## Ga3Te4Cl [Cm, monoclinic]
DD-r2SCANH with spin-orbit coupling results
calculated band gap: 1.3 eV

## K3TaO4 [Pmn2_1, orthorhombic]
r2SCAN results
calculated band gap: 4.1 eV

## K2Zn(N3)4 [P-4, tetragonal]
HSE06 results
calculated band gap: 5.3 eV

## cubic GeTe
HSE06 results
calculated band gap: 0.5 eV
lab value: GeTe (amorphous): optical gap = 0.52 eV (298 K, photon energy where absorption coefficient is 100 cm-1)

## Na2ZnSiSe4 [Pc]
HSE06 results
calculated band gap: 3.2 eV

## RbCdScTe3 [Cmcm]
PBEsol results
calculated band gap: 0.9 eV

## Pb2SnIF5 [Cm, monoclinic]
r2SCAN results
calculated band gap: 3.1 eV

## CsLaCdTe3 [Cmcm, orthorhombic]
HSE06 results
calculated band gap: 2.5 eV

## Th2O2NF [R3m]
HSE06 results
calculated band gap: 4.5 eV

## RbGeTaS5 [P-1, triclinic]
HSE06 results
calculated band gap: 1.6 eV
lab value: band gap = 1.92 eV (triclinic)

## KPbHS2 [R3m, rhombohedral]
HSE06 results
calculated band gap: 2.6 eV

## Cs2CaSiO4 [P2_1/m, monoclinic]
DD-r2SCANH with spin-orbit coupling results
calculated band gap: 7.5 eV

## SnWO4 [Pmmn]
DD-r2SCANH with spin-orbit coupling results
calculated band gap: 4.9 eV
lab value: SnWO4 (β, P213): optical gap = 2.91 eV (powder, microcubes)

## cubic SrTiO3 [Pm-3m]
HSE06 results
calculated band gap: 3.3 eV
lab value: band gap = 3.2 eV (298 K)

## K3BP2 [C2/c, monoclinic]
HSE06 results
calculated band gap: 2.4 eV

## BiGeVO6 [P312, trigonal]
HSE06 results
calculated band gap: 1.6 eV

## Li10Sc3TeBr17 [P1]
r2SCAN results
calculated band gap: 2.6 eV

## Li3LaSbAs [P2/m, monoclinic]
r2SCAN results
calculated band gap: 0.5 eV

## Sn4O(PO4)2 [I-4, tetragonal]
HSE06 results
calculated band gap: 3.4 eV

## CsAsO2 [P212121]
HSE06 results
calculated band gap: 4.6 eV

## TbBiNb2O8 [P2, monoclinic]
r2SCAN results
remark: 4f levels left out
calculated band gap: 3.0 eV

## Rb2AgBiCl6 [Fm-3m, cubic]
HSE06 results
calculated band gap: 2.7 eV

## Sr4C13P2 [P-3, trigonal]
r2SCAN+rVV10 results
calculated band gap: 0.0 eV

## wulfenite (PbMoO4)
HSE06 results
calculated band gap: 3.6 eV